{"compound": "Al₂Nb₃Ti₃", "space_group": "Pmmm", "method": "r2SCAN", "mean Bader basin volume V_Bader of Ti [Å3]": 12.4, "mean Bader basin volume V_Bader of Nb [Å3]": 20.3, "mean Bader basin volume V_Bader of Al [Å3]": 18.8}
{"compound": "Al₂CaIn₂Ir", "space_group": "Pmma", "method": "r2SCAN", "mean Bader basin volume V_Bader of Ca [Å3]": 14.7, "mean Bader basin volume V_Bader of Ir [Å3]": 34.1, "mean Bader basin volume V_Bader of In [Å3]": 26.4, "mean Bader basin volume V_Bader of Al [Å3]": 11.1}
{"compound": "C₁₁H₁₀N₂O₃", "space_group": "P1̄", "method": "r²SCAN+rVV10", "mean Bader basin volume V_Bader of C [Å3]": 9.5, "mean Bader basin volume V_Bader of H [Å3]": 6.0, "mean Bader basin volume V_Bader of O [Å3]": 16.6, "mean Bader basin volume V_Bader of N [Å3]": 11.9}
{"compound": "Ag₄Sc₃Zn₄", "space_group": "Immm", "method": "r2SCAN", "mean Bader basin volume V_Bader of Sc [Å3]": 12.1, "mean Bader basin volume V_Bader of Ag [Å3]": 21.5, "mean Bader basin volume V_Bader of Zn [Å3]": 18.3}
{"compound": "PdYZn₂", "space_group": "Cmcm", "method": "r2SCAN", "mean Bader basin volume V_Bader of Y [Å3]": 15.8, "mean Bader basin volume V_Bader of Pd [Å3]": 22.2, "mean Bader basin volume V_Bader of Zn [Å3]": 17.3}
{"compound": "Ir2CuGe", "space_group": "Fm-3m", "method": "r2SCAN", "mean Bader basin volume V_Bader of Ir [Å3]": 16.6, "mean Bader basin volume V_Bader of Cu [Å3]": 9.4, "mean Bader basin volume V_Bader of Ge [Å3]": 10.7}
{"compound": "Ca₂Ge₄IrPt", "space_group": "Amm2", "method": "r2SCAN", "mean Bader basin volume V_Bader of Ca [Å3]": 13.5, "mean Bader basin volume V_Bader of Ir [Å3]": 23.4, "mean Bader basin volume V_Bader of Pt [Å3]": 23.8, "mean Bader basin volume V_Bader of Ge [Å3]": 20.0}
{"compound": "Al₃TiZr₂", "space_group": "P6₃/mmc", "method": "r2SCAN", "mean Bader basin volume V_Bader of Zr [Å3]": 18.0, "mean Bader basin volume V_Bader of Ti [Å3]": 14.0, "mean Bader basin volume V_Bader of Al [Å3]": 20.2}
{"compound": "BiMgO₆Rh₂", "space_group": "R3", "method": "r2SCAN", "mean Bader basin volume V_Bader of Bi [Å3]": 15.6, "mean Bader basin volume V_Bader of Mg [Å3]": 5.0, "mean Bader basin volume V_Bader of Rh [Å3]": 11.8, "mean Bader basin volume V_Bader of O [Å3]": 11.7}
{"compound": "Cu₆Pt₆Y", "space_group": "Immm", "method": "r2SCAN", "mean Bader basin volume V_Bader of Y [Å3]": 13.6, "mean Bader basin volume V_Bader of Pt [Å3]": 18.3, "mean Bader basin volume V_Bader of Cu [Å3]": 10.6}
{"compound": "AlCaCu₂Zn", "space_group": "Imm2", "method": "r2SCAN", "mean Bader basin volume V_Bader of Ca [Å3]": 13.8, "mean Bader basin volume V_Bader of Cu [Å3]": 19.6, "mean Bader basin volume V_Bader of Zn [Å3]": 21.5, "mean Bader basin volume V_Bader of Al [Å3]": 12.7}
{"compound": "AlMg₁₄NiO₁₆", "space_group": "Pmmm", "method": "r²SCAN+U", "mean Bader basin volume V_Bader of Mg [Å3]": 4.5, "mean Bader basin volume V_Bader of Ni [Å3]": 10.9, "mean Bader basin volume V_Bader of Al [Å3]": 3.3, "mean Bader basin volume V_Bader of O [Å3]": 13.8}
{"compound": "Nb₂SSe₃", "space_group": "P3m1", "method": "r²SCAN+rVV10", "mean Bader basin volume V_Bader of Nb [Å3]": 13.6, "mean Bader basin volume V_Bader of Se [Å3]": 26.2, "mean Bader basin volume V_Bader of S [Å3]": 23.9}
{"compound": "PtRh₆", "space_group": "C2/m", "method": "r2SCAN", "mean Bader basin volume V_Bader of Rh [Å3]": 13.6, "mean Bader basin volume V_Bader of Pt [Å3]": 15.7}
{"compound": "potassium disulfide", "space_group": "P6̄2m", "method": "r²SCAN+rVV10", "mean Bader basin volume V_Bader of K [Å3]": 22.4, "mean Bader basin volume V_Bader of S [Å3]": 35.8}
{"compound": "Al₃Fe₇H₂", "space_group": "Cmmm", "method": "r2SCAN", "mean Bader basin volume V_Bader of Fe [Å3]": 13.5, "mean Bader basin volume V_Bader of Al [Å3]": 8.8, "mean Bader basin volume V_Bader of H [Å3]": 3.3}
{"compound": "AgSe₈Y₅", "space_group": "F4̄3m", "method": "r²SCAN+rVV10", "mean Bader basin volume V_Bader of Ag [Å3]": 25.0, "mean Bader basin volume V_Bader of Y [Å3]": 15.9, "mean Bader basin volume V_Bader of Se [Å3]": 37.7}
{"compound": "InTi₆W", "space_group": "R3̄m", "method": "r2SCAN", "mean Bader basin volume V_Bader of Ti [Å3]": 13.7, "mean Bader basin volume V_Bader of W [Å3]": 30.4, "mean Bader basin volume V_Bader of In [Å3]": 28.7}
{"compound": "Nb₂Ni₂Pt", "space_group": "P4/mbm", "method": "r2SCAN", "mean Bader basin volume V_Bader of Nb [Å3]": 12.9, "mean Bader basin volume V_Bader of Ni [Å3]": 12.8, "mean Bader basin volume V_Bader of Pt [Å3]": 20.3}
{"compound": "ScFe3Rh4", "space_group": "P4/mmm", "method": "r2SCAN", "mean Bader basin volume V_Bader of Sc [Å3]": 9.2, "mean Bader basin volume V_Bader of Fe [Å3]": 10.9, "mean Bader basin volume V_Bader of Rh [Å3]": 17.8}
{"compound": "GdMgRbTe₃", "space_group": "Cmcm", "method": "r²SCAN+rVV10", "mean Bader basin volume V_Bader of Rb [Å3]": 29.9, "mean Bader basin volume V_Bader of Gd [Å3]": 18.9, "mean Bader basin volume V_Bader of Mg [Å3]": 7.0, "mean Bader basin volume V_Bader of Te [Å3]": 52.7}
{"compound": "pyrochlore Cu₂F₆Hg₂S", "method": "r2SCAN", "mean Bader basin volume V_Bader of Cu [Å3]": 8.9, "mean Bader basin volume V_Bader of Hg [Å3]": 19.3, "mean Bader basin volume V_Bader of S [Å3]": 19.4, "mean Bader basin volume V_Bader of F [Å3]": 13.2}
{"compound": "LaCu2Zn10", "space_group": "Fmmm", "method": "r2SCAN", "mean Bader basin volume V_Bader of La [Å3]": 21.5, "mean Bader basin volume V_Bader of Cu [Å3]": 13.6, "mean Bader basin volume V_Bader of Zn [Å3]": 15.0}
{"compound": "AgNaSe", "space_group": "Pnma", "method": "r2SCAN", "mean Bader basin volume V_Bader of Na [Å3]": 9.4, "mean Bader basin volume V_Bader of Ag [Å3]": 21.9, "mean Bader basin volume V_Bader of Se [Å3]": 32.6}